Calculated properties

With HSE, we obtain for VLiI2F [#12] (constrained to the VCuI2F lattice) a net magnetization of 0.00 Bohr magnetons per atom.
Calculations on Co2NiCu [Imm2] (+1.2% shear strain between [100] and [010]) with GGA-PBEsol yield a net magnetization of 0.96 Bohr magnetons per atom.
Calculations on Li4MnCo3O8 [#166] (-1% biaxial strain parallel to (0001)) with HSE yield a net magnetization of 0.12 Bohr magnetons per atom.
With GGA-PBE, we obtain for YZr4Ni5Sn5 [#160] a net magnetization of 0.00 Bohr magnetons per atom.
Calculations on VNi4ZnO8 [#216] with r²SCAN yield a net magnetization of 0.50 Bohr magnetons per atom.
With PBE+U, we obtain for AgZnVF6 [#163] a net magnetization of 0.22 Bohr magnetons per atom.
With GGA-PBE, we obtain for CoAgAl2 [P4/mmm] a net magnetization of 0.14 Bohr magnetons per atom.
Calculations on Mo3ReS4Se4 [#156] (-1.5% biaxial strain parallel to (0001)) with vdW-DF2 yield a net magnetization of 0.03 Bohr magnetons per atom.
With HSE, we obtain for La2FeAlO6 [#123] (remark: doubtful) a net magnetization of 0.19 Bohr magnetons per atom.
With r²SCAN, we obtain for TiVO3 [#161] a net magnetization of 0.00 Bohr magnetons per atom.
With GGA-PBEsol, we obtain for FeCo2Pt [Pmm2] (+0.8% uniaxial strain along [010]) a net magnetization of 1.56 Bohr magnetons per atom.
With r²SCAN, we obtain for Ni3ZnMn4O12 [#148] a net magnetization of 0.30 Bohr magnetons per atom.
With GGA-PBEsol, we obtain for FeNiB2 [#74] a net magnetization of 0.18 Bohr magnetons per atom.
With DFT-LDA, we obtain for Li4RuCo3O8 [#166] a net magnetization of 0.04 Bohr magnetons per atom.
Calculations on Cr3NiO6 [#146] with DFT-LDA (remark: not the ground state; doubtful) yield a net magnetization of 0.90 Bohr magnetons per atom.
In experiments on Fe4N (γ', Pm-3m), the saturation moment per atom is 1.76 μB (low temperature). With GGA-PBEsol, we obtain for Fe4N [#215] a net magnetization of 1.41 Bohr magnetons per atom.
Calculations on B2 TiCu [Pm-3m] with GGA-PBEsol yield a net magnetization of 0.41 Bohr magnetons per atom.
With GGA-PBE, we obtain for CaFe2AlC3 [#194] a net magnetization of 0.00 Bohr magnetons per atom.
With GGA-PBE, we obtain for CoZn [#187] (+2.25% biaxial strain parallel to (0001)) a net magnetization of 0.66 Bohr magnetons per atom.
With PBE+U, we obtain for KCrSnO4 [Cc] a net magnetization of 0.00 Bohr magnetons per atom.
With DFT-LDA, we obtain for VAg3 [#221] (-0.5% uniaxial deformation along [111]) a net magnetization of 0.84 Bohr magnetons per atom.
With GGA-PBEsol, we obtain for Rb3MoI6 [Fm-3m] (at 15 GPa) a net magnetization of 0.30 Bohr magnetons per atom.
Calculations on VSnSe4 [#164] with PBE+D3(BJ) yield a net magnetization of 0.18 Bohr magnetons per atom.
With r²SCAN, we obtain for RbK2Ni2F7 [#139] a net magnetization of 0.00 Bohr magnetons per atom.